First-principles data

Formula; Theory; Result
Al(N(CH3)2)3F adsorbed on the Al/Rh-terminated RhAl(110) surface; rev-vdW-DF2; "shortest Al-Rh distance (adsorbate Al, surface Rh) 3.11 Å; shortest bond from adsorbate Al to surface Al 3.11 Å; shortest N-Rh distance (adsorbate N, surface Rh) 2.34 Å; shortest N-Al distance (adsorbate N, surface Al) 2.06 Å; maximum Al-N bond length within the adsorbate 1.94 Å; maximum C-N bond length within the adsorbate 1.49 Å"
AlCl adsorbed on Rh(211); rev-vdW-DF2; "shortest Al-Rh distance (adsorbate Al, surface Rh) 2.53 Å; Al–Cl bond distance in the adsorbate 2.12 Å"